Computed values

Calculations on the reaction Hf(OiPr)4 → C12H27HfO4* + H* (by C-H scission, on the surface's metal atoms; Hf(OiPr)4 = tetraisopropoxohafnium) on clean TiN (100) facet (1.78 nm² cell, gas at 10 Pa) with transition-state theory on r²SCAN+rVV10 (remark: this method missed its lab check on sticking probabilities) yield an Arrhenius Ea of the reaction from the adsorbed state at 250 °C of 1.67 eV, a log10(A / s⁻¹) for the reaction from the adsorbed state at 250 °C of 12.4, a decadic logarithm of the rate coefficient in s⁻¹ for reaction out of the adsorbed state at 250 °C of -3.7, a log10 of the rate constant of the reverse reaction in s⁻¹ at 250 °C of 2.5 and a log10 of the fraction of impinging molecules that react at 250 °C of 0.0.
With transition-state theory on optB88-vdW//r²SCAN+rVV10, we obtain for the reaction [C2H5O]* + Ru(tmm)(CO)3 → [C2H5O]Ru(tmm)(CO)2* + CO (Ru(tmm)(CO)3 = tricarbonyl(trimethylenemethane)ruthenium) at a full inhibitor layer of ethanol (bound by EtOH + OH* → C2H5O* + H2O; 5.4 per nm²) on OH-terminated amorphous Al₂O₃ (7.2 OH nm⁻²) (1.11 nm² cell, gas at 10 Pa) (remark: not checked against measurements; one patch of a glass that a learned potential made; the slab has a lower form; with estimated vibrations) an Arrhenius Ea of the reaction from the adsorbed state at 250 °C of 1.99 eV, a decadic logarithm of the rate coefficient in s⁻¹ for reaction out of the adsorbed state at 250 °C of -7.2, a log10 of the rate constant of the reverse reaction in s⁻¹ at 250 °C of 12.4 and a log10 of the fraction of impinging molecules that react at 250 °C of -18.6.
With transition-state theory on rev-vdW-DF2//r²SCAN+rVV10, we obtain for the reaction O-H* + Hf(NMe2)4 → O-Hf(NMe2)3* + HNMe2 (Hf(NMe2)4 = tetrakis(dimethylamido)hafnium) at a full inhibitor layer of pivalic acid (bound by tBuCOOH + OH* → C5H9O2* + H2O; 3.3 per nm²) on amorphous HfO2 with 6.7 OH per nm² (1.19 nm² cell, gas at 10 Pa) (remark: not checked against measurements; a surface atom is drawn up, over an unknown barrier; an unconfirmed saddle; one patch of a glass that a learned potential made; with estimated vibrations) an Arrhenius Ea of the reaction from the adsorbed state at 250 °C of 2.48 eV, a decadic logarithm of the rate coefficient in s⁻¹ for reaction out of the adsorbed state at 250 °C of -14.0, a log10 of the rate constant of the reverse reaction in s⁻¹ at 250 °C of 7.9 and a log10 of the fraction of impinging molecules that react at 250 °C of -28.9.
With transition-state theory on r²SCAN+rVV10, we obtain for the reaction O-H* + SiMe3(NEt2) → O-SiMe3* + HNEt2 (SiMe3(NEt2) = (diethylamino)trimethylsilane) on SiOCH model surface of methylated a-SiO₂ (2.8 Si-CH₃/nm², 1.4 OH/nm²) (1.45 nm² cell, gas at 10 Pa) (remark: this method missed its lab check on sticking probabilities; one patch of a glass that a learned potential made; the slab may have a lower form) an Arrhenius Ea of the reaction from the adsorbed state at 250 °C of 0.58 eV, a log10(A / s⁻¹) for the reaction from the adsorbed state at 250 °C of 11.6, a decadic logarithm of the rate coefficient in s⁻¹ for reaction out of the adsorbed state at 250 °C of 6.1, a log10 of the rate constant of the reverse reaction in s⁻¹ at 250 °C of 0.1 and a log10 of the fraction of impinging molecules that react at 250 °C of -5.2.
With transition-state theory on ωB97M-V//r²SCAN+rVV10, we obtain for the reaction OH* + AcOH → OAc* + H2O (AcOH = acetic acid) on β-Si3N4(0001) with 6.0 OH and 6.0 NH per nm² (1.50 nm² cell, gas at 10 Pa) (remark: r2SCAN+rVV10 missed its lab check on sticking probabilities; the slab has a lower form) an Arrhenius Ea of the reaction from the adsorbed state at 250 °C of 1.85 eV, a decadic logarithm of the rate coefficient in s⁻¹ for reaction out of the adsorbed state at 250 °C of -6.4, a log10 of the rate constant of the reverse reaction in s⁻¹ at 250 °C of -1.6 and a log10 of the fraction of impinging molecules that react at 250 °C of -16.2.
With transition-state theory on optB88-vdW//r²SCAN+rVV10, we obtain for the reaction MoCp2H2 → C10H11Mo* + H* (by C-H scission; MoCp2H2 = bis(cyclopentadienyl)dihydridomolybdenum) on bare Ru(0001) (1.01 nm² cell, gas at 10 Pa) (remark: r2SCAN+rVV10 missed its lab check on sticking probabilities; crowded by its periodic images; the adsorbed molecule has a nearly broken bond) an Arrhenius Ea of the reaction from the adsorbed state at 250 °C of 0.82 eV and a decadic logarithm of the rate coefficient in s⁻¹ for reaction out of the adsorbed state at 250 °C of 5.3.
With transition-state theory on r²SCAN+rVV10, we obtain for the reaction Hf(NO3)4 → HfN4O12* (with its ring open) at a full inhibitor layer of aniline (bound by aniline → C6H6N* + ½ H2; 5.4 per nm²), less one molecule per cell, on Cu (111), bare (1.48 nm² cell, gas at 10 Pa) (remark: not checked against measurements; from a constrained structure, not a true saddle; the top may be a constrained point on the way into the layer; with estimated vibrations) an Arrhenius Ea of the reaction from the adsorbed state at 250 °C of 1.39 eV, a log10(A / s⁻¹) for the reaction from the adsorbed state at 250 °C of 13.4, a decadic logarithm of the rate coefficient in s⁻¹ for reaction out of the adsorbed state at 250 °C of 0.0, a log10 of the rate constant of the reverse reaction in s⁻¹ at 250 °C of -1.0 and a log10(forward TOF / s⁻¹) at 250 °C, without the back reaction of -10.3.
With transition-state theory on r²SCAN+rVV10, we obtain for the reaction HfI4 → HfI3* + I* on W (110), bare (1.13 nm² cell, gas at 10 Pa) (remark: this method missed its lab check on sticking probabilities) an Arrhenius Ea of the reaction from the adsorbed state at 250 °C of 0.34 eV, a log10(A / s⁻¹) for the reaction from the adsorbed state at 250 °C of 12.3, a decadic logarithm of the rate coefficient in s⁻¹ for reaction out of the adsorbed state at 250 °C of 9.0 and a log10(forward TOF / s⁻¹) at 250 °C, without the back reaction of 3.9.
Calculations on the reaction AsH3 → AsH2* + H* on bare Si₀.₅Ge₀.₅(100) slab whose surface dimers are buckled with p(2×2) periodicity (1.22 nm² cell, gas at 10 Pa) with transition-state theory on optB88-vdW//r²SCAN+rVV10 (remark: r2SCAN+rVV10 missed its lab check on sticking probabilities; a lower path may exist; one random arrangement of the alloy) yield an Arrhenius Ea of the reaction from the adsorbed state at 250 °C of 0.26 eV, a decadic logarithm of the rate coefficient in s⁻¹ for reaction out of the adsorbed state at 250 °C of 10.0, a log10 of the rate constant of the reverse reaction in s⁻¹ at 250 °C of 2.7 and a log10(forward TOF / s⁻¹) at 250 °C, without the back reaction of 4.4.
Calculations on the reaction Hf(NMe2)4 → C8H23HfN4* + H* (by C-H scission; Hf(NMe2)4 = tetrakis(dimethylamido)hafnium) at a full inhibitor layer of bis(dimethylamino)dimethylsilane (bound by SiMe2(NMe2)2 → SiC4H12N* + C2H6N*; 1.3 per nm²) on clean TiSi₂(001) with the C54 structure (1.57 nm² cell, gas at 10 Pa) with transition-state theory on rev-vdW-DF2//r²SCAN+rVV10 (remark: not checked against measurements; the slab has a lower form; with estimated vibrations) yield an Arrhenius Ea of the reaction from the adsorbed state at 250 °C of 1.53 eV, a decadic logarithm of the rate coefficient in s⁻¹ for reaction out of the adsorbed state at 250 °C of -6.7 and a log10 of the fraction of impinging molecules that react at 250 °C of -21.0.